DFT results

According to DFT (LDA), Sn$_3$TaSe$_6$Te$_2$ in #187 has a N(E) within ~0.4 eV of E$_F$ of 0.517 states/eV per atom.
At the DFT-PBEsol level, intermetallic Co$_2$Ni$_3$Pt$_5$Cu$_6$ in #1 (P1 order with 59% unlike pairs) shows a N(E) within ~0.4 eV of E$_F$ of 1.016 states/eV per atom, a spin polarisation in the vicinity of the Fermi level of -37.90 % and a largest on-site spin moment of 1.747 Bohr magnetons.
At the r2SCAN+SOC level, Ca2Ag8BiSb in P-4m2 shows a N(E) within ~0.4 eV of E$_F$ of 0.331 states/eV per atom.
According to optB86b-vdW, CoPtNi$_2$Si$_4$ (cobalt platinum nickel silicide) in #38 (Amm2 order with 60% unlike pairs) has a N(E) within ~0.4 eV of E$_F$ of 0.394 states/eV per atom.
At the DFT-PBEsol level, intermetallic Mg$_5$MnPt$_6$ in #71 (remark: not the ground state) shows a N(E) within ~0.4 eV of E$_F$ of 0.273 states/eV per atom, a spin polarisation in the vicinity of the Fermi level of -4.03 %, a Hill-averaged shear modulus G$_H$ of 67.99 GPa, a Young's modulus E in the Hill approximation of 176.4 GPa, a largest on-site spin moment of 3.844 Bohr magnetons and a ν$_{VRH}$ of 0.297.
At the DFT-PBEsol level, PtNiSi$_2$ (platinum nickel silicide) in #6 (-0.8% biaxial strain in the (001) plane) shows a N(E) within ~0.4 eV of E$_F$ of 0.290 states/eV per atom, a strain energy per atom of 1.602 meV/atom and an average in-plane stress (σ$_{xx}$ + σ$_{yy}$)/2 (tensile > 0) of -2.365 GPa.
At the DFT (r2SCAN) level, Pt2PbSn in Fdd2 shows a N(E) within ~0.4 eV of E$_F$ of 0.407 states/eV per atom, a Hill-averaged shear modulus G$_H$ of 39.39 GPa, a Young's modulus E in the Hill approximation of 106.8 GPa, a ν$_{VRH}$ of 0.356, a polycrystalline longitudinal sound velocity of 3.555 km/s and a polycrystalline shear wave velocity of 1.680 km/s.
At the BEEF-vdW level, Sr3Ca3Zn2 in Pmma shows a N(E) within ~0.4 eV of E$_F$ of 1.014 states/eV per atom.
At the LDA (VWN) level, HfMo3S6Te2 in P3m1 shows a N(E) within ~0.4 eV of E$_F$ of 0.182 states/eV per atom.
According to TM, W$_2$Mo$_2$CrN$_5$ (tungsten molybdenum chromium nitride) in #156 (P3m1 order with 9% unlike pairs) has a N(E) within ~0.4 eV of E$_F$ of 0.688 states/eV per atom.
According to r2SCAN+D3(BJ), WNbS$_2$Se$_2$ in #6 has a N(E) within ~0.4 eV of E$_F$ of 0.348 states/eV per atom.
At the DFT-PBEsol level, intermetallic CoPt$_3$ in #12 (spins up-down-up-down) shows a N(E) within ~0.4 eV of E$_F$ of 1.498 states/eV per atom, a largest on-site spin moment of 1.733 Bohr magnetons and an energy relative to the state initialized with parallel spins of 223.3 meV per Co atom. Experiment gives CoPt3 (L1_2 ordered, Pm-3m) an ordered moment of 1.64 μB (for Co, bulk, chemically ordered, polarized neutron scattering).
At the mBEEF level, intermetallic Ti$_{12}$FeCo$_3$ in #12 shows a N(E) within ~0.4 eV of E$_F$ of 1.129 states/eV per atom.
According to hybrid DFT (HSE06), La$_6$As$_2$P$_3$Te in #12 has a N(E) within ~0.4 eV of E$_F$ of 0.196 states/eV per atom.
At the HSE03 level, AlZnCo$_2$Rh$_2$Ti$_2$ in #115 shows a N(E) within ~0.4 eV of E$_F$ of 0.487 states/eV per atom.
At the DFT-PBEsol level, AgAu$_2$Y$_3$Cd$_2$Mg in #38 (Amm2 order with 67% unlike pairs) shows a N(E) within ~0.4 eV of E$_F$ of 0.664 states/eV per atom.